Simulation summary

[GFN1-xTB (tight binding)] GeSi (P2₁/m, No. 11), Ga_Si (next to 1 Ge and 3 Si), -1.2% (001) biaxial strain ({110} of the parent cubic lattice), 25% Ga-doped: calculated energy separation between the highest filled and lowest empty states = 0.000 eV